First-principles data

We ran r²SCAN+U on Ca₂MnNbO₆ (P-1, no. 2) and found that its D_calc is 4.60 g cm⁻³. We ran DFT-r2SCAN on La₂TaN₃ (Immm, no. 71) and found that its D_calc is 8.49 g cm⁻³, its energy relative to competing phases is -2 meV atom⁻¹, its energy of cohesion is 6.55 eV/atom and its density of states at the Fermi level is 0.08 per eV per atom. When Ca₂Ga₃ (Fdd2, no. 43) is calculated with DFT-r2SCAN, the D_calc is 4.22 g cm⁻³, the energy relative to competing phases is 55 meV atom⁻¹, the energy of cohesion is 3.06 eV/atom and the density of states at the Fermi level is 0.36 per eV per atom. When Bi₂CuFeO₆ (P2₁/c, no. 14) is calculated with r²SCAN+U, the D_calc is 8.98 g cm⁻³ and the energy relative to competing phases is 51 meV atom⁻¹. When HgCd₂SeS₂ (Cmc2₁, no. 36) is calculated with r²SCAN+rVV10, the D_calc is 5.98 g cm⁻³, the energy relative to competing phases is 29 meV atom⁻¹ and the energy of cohesion is 2.61 eV/atom. We ran DFT-r2SCAN on Mg₄Hf₁₂N₁₅F (I4/mmm, no. 139) (spin-restricted) and found that its D_calc is 11.23 g cm⁻³, its energy of cohesion is 6.68 eV/atom and its density of states at the Fermi level is 0.164 per eV per atom. When LiRhIn₄ (I4/mcm, no. 140) is calculated with r²SCAN+rVV10, the D_calc is 7.72 g cm⁻³, the energy relative to competing phases is 41 meV atom⁻¹, the energy of cohesion is 3.34 eV/atom and the density of states at the Fermi level is 0.41 per eV per atom. We ran r²SCAN+rVV10 on Si(CN2)2 (Pn-3m) and found that its D_calc is 1.23 g cm⁻³, its energy relative to competing phases is 259 meV atom⁻¹ and its energy of cohesion is 5.84 eV/atom.